Simulation summary

polar orthorhombic (Pca21) HfO2 with Si on 6.25% of the cation sites, (111) film, -2% biaxial strain, Hf30Si2O64 SQS cell, single domain, axis 1 = long axis, axis 3 ∥ P (fluorite reference) / r2SCAN+rVV10 / clamped-ion piezoelectric constant e33: 0.54 C/m² / internal-strain part of the piezoelectric constant e33: -2.71 C/m² / clamped-ion elastic constant C33: 492 GPa
Zr-doped wurtzite AlN with Zr on 18.8% of cation sites and charge-compensating vacancies on 6.25% of cation sites, unstressed single-domain crystal, disorder represented by a single Al36Zr9N48 quasirandom cell / r2SCAN+rVV10 / clamped-ion piezoelectric constant e33: -0.41 C/m² / internal-strain part of the piezoelectric constant e33: 2.33 C/m² / clamped-ion elastic constant C33: 407 GPa
polar orthorhombic (Pca21) ZrO2 with Lu on 6.25% of the cation sites and compensating vacancies on 1.56% of the O sites, stress-free, one quasi-random Zr30Lu2O63 cell, single domain, axis 1 the long one and 3 along the polarization as counted from fluorite / r2SCAN+rVV10 / clamped-ion piezoelectric constant e33: 0.61 C/m² / internal-strain part of the piezoelectric constant e33: -2.05 C/m² / clamped-ion elastic constant C33: 418 GPa
Zr-doped wurtzite AlN with Zr on 6.25% of cation sites and charge-compensating vacancies on 2.08% of cation sites, (0001) film, ε_xx = ε_yy = +1%, single SQS cell (Al44Zr3N48), single ferroelectric domain / r2SCAN+rVV10 / clamped-ion piezoelectric constant e33: -0.37 C/m² / internal-strain part of the piezoelectric constant e33: 2.61 C/m² / clamped-ion elastic constant C33: 425 GPa
HfO2:Zr in the polar orthorhombic phase at 75% cation substitution, the dopants filling adjacent (010) cation planes in turn, zero external stress, Zr24Hf8O64 periodic cell, one domain, index 1 for the long axis and 3 for the polar axis, pointing along P relative to fluorite / r2SCAN+rVV10 / clamped-ion piezoelectric constant e33: 0.65 C/m² / internal-strain part of the piezoelectric constant e33: -2.25 C/m² / clamped-ion elastic constant C33: 430 GPa
O-deficient orthorhombic Pca2_1 HfO2 with uncompensated vacancies on 3.12% of the O sites, (111) film, biaxial misfit strain +2%, Hf32O62 computational cell, one domain, axis 1 longest, P defined relative to fluorite and pointing along axis 3 / r2SCAN+rVV10 / clamped-ion piezoelectric constant e33: 0.62 C/m² / internal-strain part of the piezoelectric constant e33: -2.21 C/m² / clamped-ion elastic constant C33: 422 GPa
wurtzite AlN with Li on 8.33% of the cation sites and Si on 16.7% of the cation sites, stress-free, one quasi-random Al36Si8Li4N48 cell, single domain / r2SCAN+rVV10 / clamped-ion piezoelectric constant e33: -0.44 C/m² / internal-strain part of the piezoelectric constant e33: 1.82 C/m² / clamped-ion elastic constant C33: 493 GPa
Sb-substituted wurtzite GaN (25% cation-site substitution), unstressed single-domain crystal, disorder represented by a single Ga36Sb12N48 quasirandom cell / r2SCAN+rVV10 (remark: functionals disagree widely) / clamped-ion piezoelectric constant e33: -1.04 C/m² / internal-strain part of the piezoelectric constant e33: 0.73 C/m²
GaN (wurtzite), Ca content 8.33% and Zr content 8.33% of cation sites, (0001) film, ε_xx = ε_yy = +2%, single SQS cell (Ga40Ca4Zr4N48), single ferroelectric domain / r2SCAN+rVV10 / clamped-ion piezoelectric constant e33: -0.77 C/m² / internal-strain part of the piezoelectric constant e33: 2.28 C/m² / clamped-ion elastic constant C33: 376 GPa
Hf0.5Zr0.5O2:Sc (Pca2₁, 12.5% cation-site substitution, 3.12% of O sites vacant for charge balance), (001) film, -2% biaxial strain, Hf14Zr14Sc4O62 SQS cell, single domain, axis 1 = long axis, axis 3 ∥ P (fluorite reference) / r2SCAN+rVV10 (remark: the polar phase is strongly distorted; functionals disagree widely) / clamped-ion piezoelectric constant e33: 0.52 C/m² / internal-strain part of the piezoelectric constant e33: 0.33 C/m²
HfO2:(Y,Nb) in the polar Pca2₁ phase, on 12.5% and 12.5% of cation sites respectively, zero stress, single Hf24Y4Nb4O64 SQS, single domain, axis 1 ∥ long axis, axis 3 ∥ P (fluorite reference) / r2SCAN+rVV10 / clamped-ion piezoelectric constant e33: 0.63 C/m² / internal-strain part of the piezoelectric constant e33: -2.27 C/m² / clamped-ion elastic constant C33: 440 GPa
polar orthorhombic (Pca21) Hf0.5Zr0.5O2 with Ti on 6.25% of the cation sites, (001) film, -3% biaxial strain, Hf15Zr15Ti2O64 SQS cell, single domain, axis 1 = long axis, axis 3 ∥ P (fluorite reference) / r2SCAN+rVV10 (remark: functionals disagree widely) / clamped-ion piezoelectric constant e33: 0.70 C/m² / internal-strain part of the piezoelectric constant e33: -1.13 C/m²
polar orthorhombic (Pca21) ZrO2 with Ga on 6.25% of the cation sites and compensating vacancies on 1.56% of the O sites, (001) film at -3% biaxial strain, one quasi-random Zr30Ga2O63 cell, single domain, axis 1 the long one and 3 along the polarization as counted from fluorite / r2SCAN+rVV10 (remark: functionals disagree widely) / clamped-ion piezoelectric constant e33: 0.65 C/m² / internal-strain part of the piezoelectric constant e33: -0.72 C/m²
GaN (wurtzite), Mg content 6.25% and W content 2.08% of cation sites, unstressed single-domain crystal, disorder represented by a single Ga44Mg3WN48 quasirandom cell / r2SCAN+rVV10 / clamped-ion piezoelectric constant e33: -0.83 C/m² / internal-strain part of the piezoelectric constant e33: 1.69 C/m² / clamped-ion elastic constant C33: 449 GPa
Gd-substituted wurtzite AlN (16.7% cation-site substitution), unstressed single-domain crystal, disorder represented by a single Al40Gd8N48 quasirandom cell / r2SCAN+rVV10 / clamped-ion piezoelectric constant e33: -0.54 C/m² / internal-strain part of the piezoelectric constant e33: 2.12 C/m² / clamped-ion elastic constant C33: 410 GPa
polar orthorhombic (space group No. 29) HfO2 with Al on 6.25% of cation sites, compensating V_O on 1.56% and uncompensated V_O on 1.56% of O sites, zero stress, single Hf30Al2O62 SQS, single domain, axis 1 ∥ long axis, axis 3 ∥ P (fluorite reference) / r2SCAN+rVV10 / clamped-ion piezoelectric constant e33: 0.56 C/m² / internal-strain part of the piezoelectric constant e33: -2.07 C/m² / clamped-ion elastic constant C33: 452 GPa